formula  case  method  remark  result
distorted cubic TaN(100), bare  reaction Mo(PhEt)2 → C16H19Mo* + H* (by C-H scission, on the surface's metal atoms; Mo(PhEt)2 = bis(ethylbenzene)molybdenum), 1.54 nm² cell  rev-vdW-DF2//r2SCAN+rVV10  not checked against measurements; a structure isn't fully relaxed; its electronic state is in doubt; the ideal slab's distortion is peculiar to this cell  reaction energy (from the separated reactants to the adsorbed products) -2.16 eV
bare Mo(110)  reaction MoCl5 → MoCl4* + Cl* at a full inhibitor layer of 1,3-diisopropylimidazol-2-ylidene (bound by IiPr → C9H15N2* + ½ H2; 2.0 per nm²), 1.54 nm² cell  rev-vdW-DF2//r2SCAN+rVV10  not checked against measurements; the reference layer relaxed to a lower form  reaction energy (from the separated reactants to the adsorbed products) -2.05 eV
OH-terminated amorphous HfO2 (6.7 OH nm⁻²)  reaction O-[C2H6ClSi]* + Hf(NMe2)4 → O-Hf(NMe2)3* + [C2H6ClSi]NMe2 (Hf(NMe2)4 = tetrakis(dimethylamido)hafnium) at a full inhibitor layer of dichlorodimethylsilane (bound by SiMe2Cl2 + H* → SiC2H6Cl* + HCl; 3.3 per nm²), less one molecule per cell,, 1.19 nm² cell  rev-vdW-DF2//r2SCAN+rVV10  not checked against measurements; one patch of a glass that a learned potential made  reaction energy (from the separated reactants to the adsorbed products) 0.35 eV; reaction energy (from the separated reactants to the separated products) -0.47 eV
clean (111) surface of copper  reaction HfCl4 → HfCl3* + Cl* at a full inhibitor layer of butyltrihydroxysilane (bound by Si(nBu)(OH)3 → SiC4H11O3* + ½ H2; 5.4 per nm²), 1.48 nm² cell  rev-vdW-DF2//r2SCAN+rVV10  not checked against measurements; includes a rearrangement of the surface; other bonds change too; the reference layer relaxed to a lower form  reaction energy (from the separated reactants to the adsorbed products) 0.69 eV
bare TiN(100) surface  reaction Mo(CO)6 → Mo(CO)5* + CO* at a full inhibitor layer of acetic acid (bound by AcOH → C2H3O2* + ½ H2; 5.6 per nm²), less one molecule per cell,, 1.78 nm² cell  rev-vdW-DF2//r2SCAN+rVV10  not checked against measurements  reaction energy (from the separated reactants to the adsorbed products) -0.15 eV
hydrogen-terminated silicon (110) surface with one H atom on each topmost Si  reaction Si-H* + GeCl4 → Si-GeCl3* + HCl, 1.25 nm² cell  optB88-vdW//r2SCAN+rVV10  not checked against measurements  reaction energy (from the separated reactants to the adsorbed products) -0.41 eV; reaction energy (from the separated reactants to the separated products) -0.11 eV; desorption energy of the gaseous product 0.30 eV
bare Ru(0001)  reaction Ru(tmm)(CO)3 → C7H5O3Ru* + H* (by C-H scission; Ru(tmm)(CO)3 = tricarbonyl(trimethylenemethane)ruthenium) at a full inhibitor layer of imidazole (bound by imidazole → C3H3N2* + ½ H2; 4.4 per nm²), 1.57 nm² cell  r2SCAN+rVV10  not checked against measurements; the inhibitors move aside, over an unknown barrier  reaction energy (from the separated reactants to the adsorbed products) -0.16 eV
Si0.5Ge0.5(100) whose mixed Si-Ge dimers bear OH on Si and H on Ge, on alternating sides of the row  reaction MoO2Cl2 → MoOCl2(H)* + O* (in which the surface's Si-Ge bond parts, with what it took from the surface in brackets) at a full inhibitor layer of (dimethylamino)trimethylsilane (bound by SiMe3(NMe2) + H* → SiC3H9* + C2H7N; 3.3 per nm²), 1.22 nm² cell  rev-vdW-DF2//r2SCAN+rVV10  not checked against measurements; one random arrangement of the alloy; other bonds change too  reaction energy (from the separated reactants to the adsorbed products) 0.53 eV
(101) face of α-cristobalite (SiO2) bearing 4.9 NH2 groups per square nanometer  reaction N-H* + HfCp(NMe2)3 → N-Hf(NMe2)3* + CpH (HfCp(NMe2)3 = (cyclopentadienyl)tris(dimethylamido)hafnium), 1.63 nm² cell  HSE06-D3(BJ)//r2SCAN+rVV10  not checked against measurements; the slab has a lower form; the surface is metastable, as it has a lower form  reaction energy (from the separated reactants to the adsorbed products) -0.45 eV; reaction energy (from the separated reactants to the separated products) 0.01 eV; desorption energy of the gaseous product 0.46 eV
bare Pt(111)  reaction Ru(tmm)(CO)3 → Ru(tmm)(CO)2* + CO* (Ru(tmm)(CO)3 = tricarbonyl(trimethylenemethane)ruthenium) at a full inhibitor layer of 3-hexyne (bound by hexyne → C6H9* + ½ H2; 3.0 per nm²), less one molecule per cell,, 1.67 nm² cell  rev-vdW-DF2//r2SCAN+rVV10  not checked against measurements  reaction energy (from the separated reactants to the adsorbed products) -0.99 eV
amorphous Al2O3 with 7.2 OH per nm²  reaction O-H* + MoCl5 → O-MoCl4* + HCl at a full inhibitor layer of (dimethylamino)dimethyl(3,3,3-trifluoropropyl)silane (bound by SiMe2(C2H4CF3)(NMe2) + H* → SiC5H10F3* + C2H7N; 1.8 per nm²), 1.11 nm² cell  HSE06-D3(BJ)//r2SCAN+rVV10  not checked against measurements; one patch of a glass that a learned potential made; the slab has a lower form  reaction energy (from the separated reactants to the adsorbed products) -0.93 eV; reaction energy (from the separated reactants to the separated products) -0.53 eV
clean (110) surface of tungsten  reaction C4H10N* + H2 → BuNH2 + H* at a full inhibitor layer of butylamine (bound by BuNH2 → C4H10N* + ½ H2; 6.1 per nm²), 1.48 nm² cell  optB88-vdW//r2SCAN+rVV10  r2SCAN+rVV10 missed its lab check on layers' densities and losses  reaction energy (from the separated reactants to the adsorbed products) 0.35 eV; reaction energy (from the separated reactants to the separated products) 0.68 eV; desorption energy of the gaseous product 0.33 eV
amorphous MoO3 with 4.1 OH/nm² (model of the native oxide on Mo)  reaction O-H* + Ru(cymene)(chd) → O-Ru(chd)(cymene·H)* (Ru(cymene)(chd) = (1,3-cyclohexadiene)(p-cymene)ruthenium), 1.46 nm² cell  r2SCAN+rVV10  not checked against measurements; a structure isn't fully relaxed; one patch of a glass that a learned potential made  reaction energy (from the separated reactants to the adsorbed products, with the surface annealed) -0.96 eV
β-Si3N4(0001) with 6.0 Si-H and 6.0 NH per nm²  reaction N-H* + RuCp2 → N-Ru(C5H5)* + CpH (RuCp2 = bis(cyclopentadienyl)ruthenium), 1.50 nm² cell  ωB97M-V//r2SCAN+rVV10  not checked against measurements; other bonds change too; the gaseous product is hardly bound there  reaction energy (from the separated reactants to the adsorbed products) 2.83 eV
4H-SiC(0001) with 1 ML of OH (one atop each surface Si)  reaction O-H* + Hf(MeCp)2Me(OMe) → O-Hf(MeCp)2Me* + MeOH (Hf(MeCp)2Me(OMe) = methoxo(methyl)bis(methylcyclopentadienyl)hafnium), 0.98 nm² cell  r2SCAN+rVV10  not checked against measurements; on the hexagonally stacked one of this polytype's two terraces; the gaseous product is hardly bound there  reaction energy (from the separated reactants to the adsorbed products) 0.76 eV
hydroxylated rutile SnO2(110), with 4.7 terminal OH and 4.7 bridging OH per nm²  reaction O-[C3H9Si]* + HfCl4 → O-HfCl3* + [C3H9Si]Cl at a full inhibitor layer of (dimethylamino)trimethylsilane (bound by SiMe3(NMe2) + H* → SiC3H9* + C2H7N; 2.3 per nm²), less one molecule per cell,, 1.29 nm² cell  rev-vdW-DF2//r2SCAN+rVV10  not checked against measurements; sensitive to the slab's thickness  reaction energy (from the separated reactants to the adsorbed products) -0.52 eV; reaction energy (from the separated reactants to the separated products) -0.34 eV